Ga12PbSn (space group P4/mmm), at 6 GPa
functional: PBE
lattice parameter a: 5.791 Å
lattice parameter c: 11.58 Å
calculated density: 4.970 g cm⁻³
average nearest-neighbor distance ⟨dNN⟩: 2.522 Å
average Ga-site bond length (5 nearest neighbors): 2.459 Å

wurtzite InN (space group P63mc)
functional: PBEsol
lattice parameter a: 3.531 Å
lattice parameter c: 5.704 Å
calculated density: 6.947 g cm⁻³
average nearest-neighbor distance ⟨dNN⟩: 2.152 Å
minimum distance from N to its nearest neighbors: 2.152 Å
maximum first-shell bond length around nitrogen: 2.161 Å
experiment: a = 3.545, c = 5.703 Å (wurtzite, 298 K), density 6810 kg/m³ (wurtzite, 300 K)

Ta₂WCo₉ (space group R3m, #160), uniaxial strain ε = +0.75% along [0001]
functional: PBEsol
lattice parameter a: 5.060 Å
lattice parameter c: 18.56 Å
calculated density: 13.03 g cm⁻³
average nearest-neighbor distance ⟨dNN⟩: 2.453 Å
minimum distance from Ta to its nearest neighbors: 2.530 Å
maximum first-shell bond length around tantalum: 2.595 Å

V₆GaSn (space group Pm3̄, #200), ferromagnetic order
functional: PBEsol
lattice parameter a: 4.814 Å
calculated density: 7.353 g cm⁻³
average nearest-neighbor distance ⟨dNN⟩: 2.385 Å

hexagonal ErSi₂, uniaxial strain ε = -1% along [0001]
functional: PBEsol
lattice parameter a: 4.031 Å
lattice parameter c: 3.765 Å
calculated density: 7.001 g cm⁻³
average nearest-neighbor distance ⟨dNN⟩: 2.549 Å
minimum distance from Si to its nearest neighbors: 2.327 Å
maximum first-shell bond length around silicon: 2.327 Å
experiment: unstrained ErSi2 (AlB2 type, P6/mmm): a = 3.79, c = 4.085 Å; unstrained ErSi2 (P6/mmm): density 7.31 g/cm³ (X-ray density)

CuAu-ordered InGaSb₂, ε_biax = -2% in the (001) plane
functional: PBEsol
lattice parameter a: 4.374 Å
lattice parameter c: 6.460 Å
calculated density: 5.752 g cm⁻³
average nearest-neighbor distance ⟨dNN⟩: 2.687 Å
minimum distance from Sb to its nearest neighbors: 2.654 Å
maximum first-shell bond length around antimony: 2.786 Å

MoWS₂Te₂ (space group P6̄m2, #187), ε_biax = +0.75% in the (0001) plane
functional: PBE+D3(BJ)
lattice parameter a: 3.332 Å
lattice parameter c: 12.94 Å
calculated density: 7.994 g cm⁻³
average nearest-neighbor distance ⟨dNN⟩: 2.571 Å
minimum distance from Te to its nearest neighbors: 2.692 Å
maximum first-shell bond length around tellurium: 2.692 Å

TaNbCo₆ (space group P6̄m2, #187)
functional: PBEsol
lattice parameter a: 5.098 Å
lattice parameter c: 4.093 Å
calculated density: 11.31 g cm⁻³
average nearest-neighbor distance ⟨dNN⟩: 2.448 Å
minimum distance from Nb to its nearest neighbors: 2.550 Å
maximum first-shell bond length around niobium: 2.566 Å